Calculated properties

tetragonal SrMgCdN2 (space group I4mm) by r2SCAN => calculated E_g 0.16 eV
monoclinic Ga2AlB3N2P4 (space group Cm), under biaxial strain of +1.5% in the (001) plane, other dimensions fixed by r2SCAN => lowest zone-centre optic mode frequency (negative when imaginary) 106.6 cm^-1
monoclinic K6F4BrCl (space group C2/m) by r2SCAN (remark: doubtful) => hole conductivity effective mass (directional harmonic mean) 1.762 m0
orthorhombic SrCaZnAs2 (space group Cmc2_1) by r2SCAN => average volume per atom 25.1 Å^3/atom